Computed values

| Crystal | Symmetry | System | Theory | Remark | ³³S nuclear quadrupole coupling constant [MHz] | Voronoi spin population of the atom [electrons] |
|---|---|---|---|---|---|---|
| monoclinic HfO2 | P21/c | S on O's site next to Sr on Hf's site, charge +1, spin 1/2, on the O site with 3 Hf at a mean 2.08 Å, about C1 symmetry, nucleus: S with 2 O at 1.66 to 2.03 Å, 3 Hf at 2.49 to 3.31 Å and 1 Sr at 2.74 Å, part of the defect and with the most spin | DD-PBE0 on HSE06 geometries | this charge is never the stable one | -48.8 | 0.482 |
| low quartz (silicon dioxide) | - | complex of a substitutional Ge impurity at the Si site and a substitutional S impurity at the O site, charge +1, spin 1/2, about C1 symmetry, nucleus: S with 1 Si at 2.18 Å and 1 Ge at 2.25 Å, part of the defect and with the most spin | r2SCAN on HSE06 geometries | - | -26.8 | 0.781 |